Computed values

Crystal & Space group & Theory & Volume per atom [A^3/atom] \\
\hline
Ag3As11 & Cm, no. 8 & r²SCAN+rVV10 & 24.4 \\
C24H40O2 & P-1, no. 2 & r²SCAN+rVV10 & 7.6 \\